- NaBrF$_2$ in P6$_3$/mmc: r²SCAN directional harmonic mean hole mass ⟨1/m$_h$*⟩⁻¹ 1.321 m_e